HSE06+D3(BJ) gives a neutral S vacancy (site 1 of 10) in Nb4MoS10 (R3m) (45-atom cell) an electronic density of states near the Fermi level (within about 0.4 eV) of 0.437 states/eV per atom.
r2SCAN meta-GGA gives the neutral Ca vacancy (V_Ca) in rhombohedral SrCaSSe (R3m) (28 atoms/cell) (remark: doubtful: the moment doesn't fit the electron count, so bands are partly filled on this k-mesh) a total spin magnetic moment of the cell of 1.791 μ_B and a highest spin moment of any atom of 0.316 μ_B.
GGA-PBEsol gives tetragonal Sc4Mn4PbSi3 (I4mm) a magnetic moment of 0.71 Bohr magnetons per atom.
r2SCAN meta-GGA gives tetragonal Mg2STe (I-42d) a stiffness matrix element C44 of 25.77 GPa, a Poisson's ratio (Voigt–Reuss–Hill average) of 0.340, an aggregate compressional wave velocity VP of 4.760 km s⁻¹, an aggregate shear-wave velocity VS of 2.344 km s⁻¹ and a ΘD (elastic) of 259.4 K.
r²SCAN+D3(BJ) predicts that Hf on the Nb site (Hf_Nb) in orthorhombic La3NbO7 (C2221) (1 of 4 replaced) has a calculated maximum bandgap in the neighbourhood of the Fermi energy of 3.743 eV and a calculated energy separation between the highest filled and lowest empty states of 0.000 eV. In experiments on undoped La3NbO7 (phase not stated), the band gap is 3.9 eV (powder).
HISS predicts that the (110) surface of Co4Ga3Al (P4/mmm) (4.0 Å film) has a magnetic moment of 0.85 Bohr magnetons per atom.
PET-OMat-S (machine-learned potential) predicts that the (0 0 1) ullmannite-type IrSbS surface (9.0 Å thick layer) has a surface energy per unit area of 1.03 J m-2.
r²SCAN+rVV10 gives the (0 0 1) monoclinic Y3Pt2Ni surface (P21/m) (10.5 Å thick layer) (remark: doubtful: it includes the strain energy of another functional's geometry) a surface energy per unit area of 1.60 J m-2.
r²SCAN+rVV10 gives the (10-10) hexagonal Nb2Co3Sn surface (P63/mmc) (4.3 Å thick layer) a magnetic moment of 0.87 Bohr magnetons per atom.
OFR2 gives hexagonal Ca6AuSb2 (P-62m) an electronic density of states near the Fermi level (within about 0.2 eV) of 0.282 states/eV per atom.
HSE12s gives a (110) slab of VWFe2 (≈8 Å thick, Fe → Ru substitution at the outermost Fe sites) a calculated bandgap energy of 0.00 eV.
GGA-PBEsol gives Ti on the Ga site (Ti_Ga) in orthorhombic ZnGaNO (Pca21) (1 of 8 replaced) (remark: doubtful) a substitutional energy of -1.30 eV.
HSE06 hybrid DFT predicts that the (0 0 1) monoclinic SrOsO3 surface (C2/m) (8.2 Å thick layer) has a calculated minimum vertical band gap of 0.810 eV.
BEEF-vdW predicts that rhombohedral Ga7P2As3Sb2 (R3m) (remark: doubtful: it includes the strain energy of another functional's geometry) has a heat of formation of -0.26 eV atom⁻¹.
PBEsol+DMFT predicts that Ta substituting for Zr in ZrNbCo4 (F-43m) (1 in 4) has a largest paramagnetic-state d-shell local moment at long times of 0.335 μ_B and a largest equal-time local magnetic moment of any d shell of 1.772 μ_B.
DFT-LDA predicts that Sn on the vanadium site (Sn_V) in rhombohedral LiVSe2 (R3m) (1 of 7 replaced) (remark: doubtful: the moment doesn't fit the electron count, so bands are partly filled on this k-mesh) has a total spin magnetic moment of the cell of 0.534 μ_B and a highest spin moment of any atom of 0.100 μ_B.
HISS gives the (1 0 0) orthorhombic Ni4GeSi3 surface (Pmn21) (8.3 Å thick layer) a calculated bandgap energy of 0.00 eV.
r²SCAN+SOC predicts that trigonal Zr4Sb2AsP (P-3m1) has an electronic density of states near the Fermi level (within about 0.4 eV) of 0.307 states/eV per atom.
OFR2 predicts that Cu on the Zn site (Cu_Zn) (8-fold site) in orthorhombic Ca5Zn3 (Fmmm) (1 of 12 replaced) has an electronic density of states near the Fermi level (within about 0.4 eV) of 0.837 states/eV per atom.
PBEsol+DMFT predicts that the (0 0 1) cubic Co5Se8 surface (F-43m) (4.8 Å thick layer) has a largest paramagnetic-state d-shell local moment at long times of 0.380 μ_B, a largest equal-time local magnetic moment of any d shell of 1.509 μ_B and a quasiparticle mass enhancement 1/Z of 1.451.
MACE-MPA-0 (machine-learned potential) predicts that tetragonal CeSi2 (cerium disilicide) (I41/amd) has a V/N of 19.7 A^3/atom.
HSE06 hybrid DFT gives the (0 0 1) tetragonal Ag4Si surface (P-421c) (8.6 Å thick layer) an electronic density of states near the Fermi level (within about 0.2 eV) of 0.239 states/eV per atom.
GGA-PBEsol predicts that a neutral As vacancy in Pd2AsSe (P21/c) (32-atom cell, from the pure elements) has an E_f of 0.96 eV.
HISS gives the (110) surface of Hf2CrRh (P4/mmm) (6.8 Å film) a work function φ of 4.12 eV.